Computed values

formula & theory & remark & base-10 logarithm of the desorption rate constant in s⁻¹ at 200 °C & base-10 logarithm of the desorption rate constant in s⁻¹ at 300 °C & base-10 logarithm of the desorption rate constant in s⁻¹ at 400 °C \\
\hline
Cl adatom on the Al-terminated (110) surface of γ-TiAl & detailed balance with unit sticking on RPBE//rev-vdW-DF2 & the same calculation in rev-vdW-DF2 missed its lab check on binding energies & -20.0 & -14.1 & -10.0 \\